Q: What does TASK on r2SCAN geometries give for Ta-substituted cubic SrTiO3 (Pm-3m) ([Ta] = 6.2×10²⁰ cm⁻³, 3.7% of Ti sites) (regularly spaced neutral dopants, constrained to the pristine r2SCAN cell, no SO coupling) (remark: the same calculation in HSE06 missed its lab check; forms that distort the whole host were lower)?
A: The optical mass for the same number of electrons added to the frozen bands of the undoped host is 0.748 m0 and the rigid-band unscreened plasma energy of the pristine host at equal electron density is 1.07 eV.

Q: What does r2SCAN on r2SCAN+rVV10 geometries give for 2H-WS2 (P63/mmc) with a substitutional Sb_S density of 3.7×10²⁰ cm⁻³ (1% of the S sublattice) (bulk layered host at its undoped r2SCAN+rVV10 lattice constants, regularly spaced neutral dopants, without spin-orbit effects) (remark: the same calculation in HSE06 missed its lab check)?
A: The plasma effective mass of holes (undoped host, rigid bands, same carrier density) is 0.712 m0 and the rigid-band unscreened plasma energy of the pristine host at equal hole density is 0.844 eV.

Task: estimate the r2SCAN on r2SCAN+rVV10 geometries result for 2H-WSe2 (P63/mmc) with a substitutional Br_Se density of 6.7×10²⁰ cm⁻³ (2.08% of the Se sublattice) (bulk layered host at its undoped r2SCAN+rVV10 lattice constants, regularly spaced neutral dopants, without spin-orbit effects) (remark: the same calculation in HSE06 missed its lab check).
Answer: optical mass for the same number of electrons added to the frozen bands of the undoped host 0.572 m0 and rigid-band unscreened plasma energy of the pristine host at equal electron density 1.27 eV

Task: estimate the TASK on r2SCAN+rVV10 geometries result for Br-doped 2H-WSe2 (P63/mmc, 6.25% of Se sites substituted, 2.0×10²¹ cm⁻³) (bulk layered host at its undoped r2SCAN+rVV10 lattice constants, regularly spaced neutral dopants, without spin-orbit effects) (remark: the same calculation in HSE06 missed its lab check).
Answer: optical mass for the same number of electrons added to the frozen bands of the undoped host 0.641 m0 and rigid-band unscreened plasma energy of the pristine host at equal electron density 2.08 eV